DFT results

r2SCAN predicts that Ba2Zn4Bi3P (No. 21) (biaxial ε_∥ = +1.5%, (001) plane) has a theoretical bandgap of 0.0 eV. AM05 gives SiTiN2O (No. 107) (remark: without LO-TO splitting) a top zone-centre optical mode of 947 1/cm. r2SCAN gives Y2C electride (R-3m) (+1.6% biaxial strain in the (0001) plane, other dimensions held) an average DOS within approximately ±0.2 eV of the Fermi level of 0.790 states/eV per atom, a ⟨v_F⟩ of 2.140 10⁵ m/s, a strain energy of 7.263 meV per atom and an average in-plane stress (σ_xx + σ_yy)/2 (tensile > 0) of 3.057 GPa. PET-MAD-S 1.6 (machine-learned potential) predicts that Cs2RbAsF6 (No. 225) (+0.8% strain applied along the [110] axis) (remark: without LO-TO splitting) has a top zone-centre optical mode of 458 1/cm. G0W0+BSE gives Mg4SeTe3 (I-42m) (+1.6% biaxial strain in the (001) plane) a refractive index n at 589 nm with electron-hole interaction of 2.481. LDA gives Cu2CdSiSeSTe2 (No. 1) a volume of 23 Å³ per atom. LDA (VWN)+SOC gives CaCu2Sn (No. 166) a theoretical bandgap of 0.0 eV. r2SCAN gives Y6InAgZn4 (No. 139) an average DOS within approximately ±0.4 eV of the Fermi level of 0.729 states/eV per atom, a maximum zone-centre vibrational frequency of the computational cell of 175.8 1/cm and an Y3AgZn2–Y3InZn2 mixing energy (P4/mmm endmembers as reference) of 1.287 meV per atom. r2SCAN predicts that Cs2Cd2SSe2 (No. 12) (biaxial ε_∥ = -1%, (100) plane) has a lowest zone-center optical phonon frequency (negative if imaginary) of 31.28 1/cm. PBEsol gives B2NP (P-4m2) (remark: without LO-TO splitting) a top zone-centre optical mode of 909 1/cm. MS-PBEl predicts that MnAu5 (No. 189) has a theoretical bandgap of 0.0 eV. MACE-MPA-0 (machine-learned potential) gives Sr2IrZnC (P4/mmm) a volume of 24 Å³ per atom. HSE06 gives Li4BaSb2 (No. 166) a theoretical smallest valence-to-conduction band gap at the same k-point of 1.726 eV. MACE-MPA-0 (machine-learned potential) predicts that InB4N3As2 (No. 160) (remark: doubtful: it relaxed to a cell whose proportions differ from the given one's by over 8%) has a lowest zone-center optical phonon frequency (negative if imaginary) of 67.98 1/cm. PBEsol gives Cd2Si2P3As (No. 5) a bulk modulus B of 79 GPa. PBEsol gives In6AlP7 (No. 160) (remark: doubtful) a static dielectric constant ε_0 of 14.